Computed values

* TcAuF$_{6}$ [R$\bar{3}$]: SCAN+rVV10 (remark: doubtful: the average over energy may be far from the value at the Fermi level itself, and can even change the other way) DOS within ~0.2 eV of E$_{F}$ 1.414 states/eV per atom
* Fe$_{2}$C [I4/mcm], P = 12 GPa: PBEsol+SOC DOS within ~0.2 eV of E$_{F}$ 0.972 states/eV per atom, largest atomic spin magnetic moment 1.477 μB, maximum absolute local orbital moment 0.021 μB
* NbSi3C4 [R3m]: r²SCAN DOS within ~0.2 eV of E$_{F}$ 0.347 states/eV per atom
* Hf$_{5}$In$_{2}$Sn [I4/mmm]: MS2 DOS within ~0.2 eV of E$_{F}$ 0.785 states/eV per atom
* Ca6AlSnO2 [Fm-3m], +1.5% biaxial strain in the (001) plane: vdW-DF DOS within ~0.2 eV of E$_{F}$ 0.551 states/eV per atom
* SrAsF [Cmcm], lattice fixed to that of BaAsF: HSE (remark: doubtful: the k-mesh, or the interpolation on it, may be too coarse) DOS within ~0.2 eV of E$_{F}$ 0.171 states/eV per atom
* TaCu$_{2}$Al [P4/mmm]: GGA-PBEsol (remark: doubtful) DOS within ~0.2 eV of E$_{F}$ 0.480 states/eV per atom
* ZrCoZn5 [P4/mmm]: SCAN+rVV10 DOS within ~0.2 eV of E$_{F}$ 0.607 states/eV per atom
* Ti3Ga4 [Immm]: GGA-PBEsol DOS within ~0.2 eV of E$_{F}$ 0.515 states/eV per atom
* MgLa2CoCu [P4/mmm], on the lattice of MgLa2CoAg: mBEEF DOS within ~0.2 eV of E$_{F}$ 0.642 states/eV per atom, largest atomic spin magnetic moment 0.000 μB
* ZrRuIr$_{2}$ [P4/mmm]: r2SCAN+SOC DOS within ~0.2 eV of E$_{F}$ 0.993 states/eV per atom
* Y3CoAg2 [P4/mmm]: AM05 DOS within ~0.2 eV of E$_{F}$ 0.831 states/eV per atom, spin polarisation near the Fermi level -2.09 %, largest atomic spin magnetic moment 0.797 μB
* ordered Ba$_{0.5}$Sr$_{0.5}$PtGe$_{3}$ [Amm2]: HSE (remark: doubtful) DOS within ~0.2 eV of E$_{F}$ 0.292 states/eV per atom
* ordered Hf$_{0.25}$Zr$_{0.25}$Ti$_{0.5}$N [R3m], P = 9 GPa: LAK DOS within ~0.2 eV of E$_{F}$ 0.320 states/eV per atom
* MnMoFe2As4 [Pm]: r²SCAN DOS within ~0.2 eV of E$_{F}$ 0.415 states/eV per atom, spin polarisation near the Fermi level -2.37 %, largest atomic spin magnetic moment 3.482 μB
* WRu$_{2}$Al$_{6}$ [Fmmm]: r²SCAN DOS within ~0.2 eV of E$_{F}$ 0.685 states/eV per atom
* VCuGa$_{2}$ [P4/mmm]: r²SCAN DOS within ~0.2 eV of E$_{F}$ 0.297 states/eV per atom, Fermi-surface average of v$_{F}$ 4.792 10⁵ m/s, modulus of rigidity (Hill average) 82.73 GPa, aggregate Young's modulus Y (VRH) 209.6 GPa, elastic stiffness coefficient c$_{11}$ 249.5 GPa, elastic stiffness coefficient c$_{12}$ 96.17 GPa
* orthorhombic WP: LDA DOS within ~0.2 eV of E$_{F}$ 0.411 states/eV per atom
* Ta$_{2}$HfSiC$_{4}$ [P3m1]: HSE DOS within ~0.2 eV of E$_{F}$ 0.271 states/eV per atom
* Pd$_{7}$Pb [Fm$\bar{3}$m], P = 4 GPa: r²SCAN DOS within ~0.2 eV of E$_{F}$ 1.147 states/eV per atom
* Sr2SnSb2 [Immm], on the lattice of Sr2SnBi2: BLYP DOS within ~0.2 eV of E$_{F}$ 0.409 states/eV per atom
* IrAu3 [Pm-3m]: GGA-PBEsol DOS within ~0.2 eV of E$_{F}$ 0.753 states/eV per atom, Fermi-surface average of v$_{F}$ 3.690 10⁵ m/s
* MgHg$_{2}$Te$_{3}$ [P$\bar{3}$m1], lattice fixed to that of CdHg$_{2}$Te$_{3}$: r2SCAN+rVV10 DOS within ~0.2 eV of E$_{F}$ 0.509 states/eV per atom
* Hf$_{4}$CN [I$\bar{4}$m2], lattice fixed to that of Ti$_{4}$CN: r²SCAN DOS within ~0.2 eV of E$_{F}$ 0.340 states/eV per atom